Calculated properties

[r2SCAN] Ga₂MgN₂ in R3̄m, temperature: 300: κL along the highest-κ direction at 300 K (r2SCAN, BTE) = 23.06 W/m-K, κL (avg., isotopically pure, 300 K, r2SCAN-BTE) = 23.94 W/m-K, 4ph scattering rate Γ_4ph normalised by the total rate for heat-carrying modes at 300 K (BTE with r2SCAN force constants) = 3.7 %, κ-weighted median phonon MFP (r2SCAN, BTE, 300 K) = 50.7 nm, phononic thermal conductivity κph parallel to the crystallographic a axis at 300 K from the BTE at the r2SCAN level = 23.00 W/m-K, lattice thermal conductivity along the b axis at 300 K (BTE, r2SCAN) = 23.00 W/m-K
[r2SCAN] Si₂B₂O₇ in Pmn2₁: cell volume per atom = 11 Å^3/atom